First-principles data

[r2SCAN meta-GGA] bixbyite Sc2O3, F–vacancy complex (F_{O}–V_{O}), minimum-energy configuration at every charge state (remark: its two charges lie on unlike sites or axes; one charge would lose its carrier to a band; not checked against measurements): (0/−1) CTL above the VBM = 4.60 eV, dε(0/-1)/dP, referenced to the VBM = 19 meV/GPa, pressure derivative of the (0/-1) level depth below the conduction-band minimum = -11 meV/GPa
[rev-vdW-DF2] C adatom on free-standing monolayer 2H-WS2 (remark: the same atoms are lower as another defect; such values missed their lab check): (0/−1) CTL above the VBM = 1.91 eV, (0/−1) CTL below the CBM = -0.04 eV, ε(0/-1) vs. vacuum = -4.02 eV
[dielectric-dependent range-separated hybrid r2SCAN] Sb_Ga in free-standing monolayer GaS (remark: such values missed their lab check): (0/−1) CTL above the VBM = 3.12 eV, (0/−1) CTL below the CBM = 1.17 eV, ε(0/-1) vs. vacuum = -4.22 eV, (−1/−2) CTL above the VBM = 3.94 eV, (−1/−2) CTL below the CBM = 0.35 eV, ε(-1/-2) vs. vacuum = -3.40 eV
[r2SCAN meta-GGA] beta-Si3N4, N self-interstitial, total magnetic moment 1 μB for q = -2 and 0 μB for q = -3, metastable configuration at q = -3 (remark: one charge is never the lowest (negative U); this method missed its lab check): (−2/−3) CTL above the VBM = 2.64 eV, (−2/−3) CTL below the CBM = 2.35 eV
[r2SCAN+rVV10 + spin-orbit coupling] Re_Mo defect in a free-standing 2H-MoSe2 monolayer (remark: such values missed their lab check): (+1/0) CTL above the VBM = 0.95 eV, (+1/0) CTL below the CBM = 0.52 eV, ε(+1/0) vs. vacuum = -4.53 eV, (0/−1) CTL above the VBM = 1.68 eV, (0/−1) CTL below the CBM = -0.22 eV, ε(0/-1) vs. vacuum = -3.80 eV
[rev-vdW-DF2] an adatom of H on free-standing monolayer WSe2 (2H) under 2% biaxial tension (remark: the same atoms are lower as another defect; such values missed their lab check): (+1/0) CTL above the VBM = 0.81 eV, (+1/0) CTL below the CBM = 0.56 eV, ε(+1/0) vs. vacuum = -4.60 eV, (0/−1) CTL above the VBM = 1.34 eV, (0/−1) CTL below the CBM = 0.02 eV, ε(0/-1) vs. vacuum = -4.06 eV
[r2SCAN+rVV10] H adatom on freestanding monolayer 1T-ZrS2 (remark: a shallow level, mostly set by the cell's size; depends on the cell's size; such values missed their lab check): (+1/0) CTL above the VBM = 1.31 eV, (+1/0) CTL below the CBM = 0.23 eV, ε(+1/0) vs. vacuum = -5.49 eV
[r2SCAN meta-GGA] tetragonal ZrSiO4 (space group I4_1/amd), F–H complex (F_{O}–H_{i}), minimum-energy configuration at every charge state (remark: the pair may not be bound; not checked against measurements): (+2/0) CTL above the VBM = 3.06 eV, dε(+2/0)/dP, referenced to the VBM = -6 meV/GPa, pressure derivative of the (+2/0) level depth below the conduction-band minimum = 34 meV/GPa
[DD-RSH-CAM] Si2ON2 (space group Cmc21), Re on Si's site (remark: spin-orbit coupling matters here, and is left out; less sure for a partly filled d or f shell; a charge may not be stable; the carriers may be the host's own; the host's gap may be too wide): (+3/+2) CTL above the VBM = 0.10 eV, (+3/+2) CTL below the CBM = 8.01 eV
[HSE06 hybrid DFT] cubic Y2O3, oxygen divacancy (V_{O}–V_{O}), minimum-energy configuration at every charge state (remark: not checked against measurements): (0/−1) CTL above the VBM = 5.23 eV, dε(0/-1)/dP, referenced to the VBM = 14 meV/GPa, pressure derivative of the (0/-1) level depth below the conduction-band minimum = 15 meV/GPa
[rev-vdW-DF2] Fe_S defect in a free-standing 2H-MoS2 monolayer (remark: such values missed their lab check): (+1/0) CTL above the VBM = 0.65 eV, (+1/0) CTL below the CBM = 1.08 eV, ε(+1/0) vs. vacuum = -5.51 eV, (0/−1) CTL above the VBM = 1.64 eV, (0/−1) CTL below the CBM = 0.08 eV, ε(0/-1) vs. vacuum = -4.52 eV
[HSE06 hybrid DFT] m-ZrO2, Si at an interstitial site (remark: a lower state may be missing; the host's gap may be too narrow; this method missed its lab check): (+4/+2) CTL above the VBM = 3.47 eV, (+4/+2) CTL below the CBM = 1.80 eV, (+2/0) CTL above the VBM = 4.57 eV, (+2/0) CTL below the CBM = 0.69 eV
[DD-r2SCAN] cubic diamond (C), Be substitutional, minimum-energy configuration at every charge state: (−1/−2) CTL above the VBM = 2.39 eV, dε(-1/-2)/dP, referenced to the VBM = -1 meV/GPa, pressure derivative of the (-1/-2) level depth below the conduction-band minimum = 6 meV/GPa
[HSE06 hybrid DFT] V_N–Sn_B pair in isolated 1L h-BN (remark: such values missed their lab check): (+1/0) CTL above the VBM = 0.35 eV, ε(+1/0) vs. vacuum = -6.22 eV, (0/−1) CTL above the VBM = 4.64 eV, ε(0/-1) vs. vacuum = -1.93 eV
[HSE06 hybrid DFT] rutile SnO2 (space group P42/mnm), S on O's site (remark: the host's gap may be too narrow): (+4/0) CTL above the VBM = 1.33 eV, (+4/0) CTL below the CBM = 1.53 eV
[r2SCAN with HSE06 band edges] Si-I, Ta at an interstitial site (remark: a lower state may be missing; spin-orbit coupling matters here, and is left out; less sure for a partly filled d or f shell): (0/−1) CTL above the VBM = 1.01 eV, (0/−1) CTL below the CBM = 0.13 eV [experiment: Si (Fd-3m): defect level below the conduction band = 0.22 eV (for Ta, acceptor, probably interstitial)]
[r2SCAN meta-GGA] interstitial oxygen in amorphous indium gallium zinc oxide (In:Ga:Zn = 3:2:1), at a site where it rests at charge 0 as a peroxide ion, with O bonded to Ga at 1.97 Å, Ga at 2.02 Å, Zn at 2.15 Å, and O bonded to In at 2.18 Å, Zn at 2.24 Å (remark: a learned potential made the glass; not checked against measurements, and a related check on crystals missed; one site in one model): (0/−2) CTL above the VBM = 0.89 eV
[G₀W₀@r2SCAN + r2SCAN relaxation energies] HfO2 (space group Pca21), interstitial Ti (remark: a lower state may be missing; less sure for a partly filled d or f shell; an unsure finite-size correction; the host's gap may be too narrow; not converged with the cell's size; not checked against measurements): (+4/+3) CTL above the VBM = 2.77 eV
[HSE06 hybrid DFT] Ge-I, Mo substitutional (remark: an unsure finite-size correction; spin-orbit coupling matters here, and is left out; less sure for a partly filled d or f shell; a charge may not be stable; this method missed its lab check): (0/−1) CTL above the VBM = 0.70 eV, (0/−1) CTL below the CBM = 0.06 eV
[r2SCAN with HSE06 band edges] monoclinic Al7BN8 (space group Cm), Ti-on-Al substitution, ordered alloy, Wyckoff position 4b, coordinated by 4 N at an average distance of 1.90 Å (remark: less sure for a partly filled d or f shell; a charge may not be stable; the carriers may be the host's own; the host's gap may be too narrow; this method missed its lab check): (−1/−2) CTL above the VBM = 4.79 eV, (−1/−2) CTL below the CBM = 0.30 eV
[DD-RSH-CAM] corundum (Al2O3), K-on-Al substitution (remark: the host's gap may be too wide): (+3/+2) CTL above the VBM = 1.27 eV, (+3/+2) CTL below the CBM = 8.71 eV, (+2/+1) CTL above the VBM = 1.72 eV, (+2/+1) CTL below the CBM = 8.26 eV, (+1/0) CTL above the VBM = 2.59 eV, (+1/0) CTL below the CBM = 7.39 eV
[HSE06 hybrid DFT] one N atom replacing one O atom in a-InGaZnO4 at a reduced density of 5.53 g/cm³, O site, original bond lengths 1.83 Å (Ga), 1.98 Å (Zn), 2.16 Å (In), 2.49 Å (Zn) (remark: a learned potential made the glass; not checked against measurements, and a related check on crystals missed; one site in one model): (+1/−1) CTL above the VBM = 1.46 eV
[DD-RSH-CAM] monoclinic WO3 (space group P2_1/c), Na at an interstitial site (remark: a lower state may be missing; a less sure level; this method missed its lab check): (+1/0) CTL above the VBM = 3.44 eV, (+1/0) CTL below the CBM = 0.43 eV
[HSE06 hybrid DFT] HfZrO4 (space group P21), Al on Hf's site, an ordered alloy (remark: the host's gap may be too narrow; not checked against measurements): (+1/−1) CTL above the VBM = 1.34 eV, (+1/−1) CTL below the CBM = 4.41 eV